First-principles data

hybrid DFT (HSE06) gives 36H-carborundum (-2.25% (0001) biaxial strain) (remark: doubtful: the cell may not be fully relaxed) a computed minimum vertical band gap of 3.901 eV. In the lab, unstrained SiC (cubic, F-43m) shows a smallest direct gap of 6.0 eV (300 K).
revM11 gives monoclinic As₂Ga₂ORb₂ (C2/m, No. 12) (at the lattice parameters of Rb₂In₂As₂O) a computed minimum vertical band gap of 5.054 eV and a median optical transition energy E_med of 8.867 eV.